Computed values

rhombohedral CaCN2 (R-3m), +2.4% [11-20] uniaxial strain by PBE → lowest Γ-point phonon frequency excluding acoustic modes (imaginary reported as negative) 224.4 cm^-1, average high-frequency dielectric constant 3.322, static refractive index n(0) averaged over directions 1.823
monoclinic Ag2HgSiO4 (Pc) by SevenNet-l3i5 (machine-learned potential) → lowest Γ-point phonon frequency excluding acoustic modes (imaginary reported as negative) 26.50 cm^-1
trigonal LaYO3 (P3m1) by PBEsol → lowest Γ-point phonon frequency excluding acoustic modes (imaginary reported as negative) 119.6 cm^-1, average high-frequency dielectric constant 4.709
cubic ordered Cd0.5Hg0.5Ni2O4 (F-43m) by CHGNet 0.3.0 (machine-learned potential) → lowest Γ-point phonon frequency excluding acoustic modes (imaginary reported as negative) 65.90 cm^-1
monoclinic ordered AlP0.25As0.5Sb0.25 (Pm) by GFN1-xTB (tight binding) → lowest Γ-point phonon frequency excluding acoustic modes (imaginary reported as negative) -34.76 cm^-1
w-InN, ε_biax = -0.75% in the (11-20) plane by PBEsol → lowest Γ-point phonon frequency excluding acoustic modes (imaginary reported as negative) 82.78 cm^-1
orthorhombic Nb2TiMoO8 (Pmmm) by PET-OMat-S (machine-learned potential) (remark: doubtful: it relaxed to a cell whose proportions differ from the given one's by over 8%) → lowest Γ-point phonon frequency excluding acoustic modes (imaginary reported as negative) -171.8 cm^-1
cubic VZn3 (Pm-3m), ε_biax = -3% in the (001) plane by SevenNet-0 (machine-learned potential) → lowest Γ-point phonon frequency excluding acoustic modes (imaginary reported as negative) 131.6 cm^-1
tetragonal Pb5C2Ge3 (I-4m2) by PET-OMAD-S (machine-learned potential) → lowest Γ-point phonon frequency excluding acoustic modes (imaginary reported as negative) 17.17 cm^-1
In2Sb2Se3Te3 (Imm2) by PET-MAD-S 1.6 (machine-learned potential) → lowest Γ-point phonon frequency excluding acoustic modes (imaginary reported as negative) -69.82 cm^-1
tetragonal ScIrSi3 (I4mm) by PBEsol → lowest Γ-point phonon frequency excluding acoustic modes (imaginary reported as negative) 95.71 cm^-1
hcp Y (P63/mmc), -1.5% [11-20] uniaxial strain by MEAM (force field) → lowest Γ-point phonon frequency excluding acoustic modes (imaginary reported as negative) 96.38 cm^-1
monoclinic CoPtNi2Si4 (P21/m) by SevenNet-0 (machine-learned potential) → lowest Γ-point phonon frequency excluding acoustic modes (imaginary reported as negative) 53.00 cm^-1
rhombohedral ordered Sc0.5Ga0.5N (R-3m), ε_biax = -0.5% in the (0001) plane by PBE → lowest Γ-point phonon frequency excluding acoustic modes (imaginary reported as negative) 127.6 cm^-1, average high-frequency dielectric constant 9.024
monoclinic Sr2HfSnO6 (C2/m) by MACE-MPA-0 (machine-learned potential) → lowest Γ-point phonon frequency excluding acoustic modes (imaginary reported as negative) 74.20 cm^-1
rhombohedral ordered K0.5Na0.5NbO3 (R3m) by SevenNet-0 (machine-learned potential) → lowest Γ-point phonon frequency excluding acoustic modes (imaginary reported as negative) -39.40 cm^-1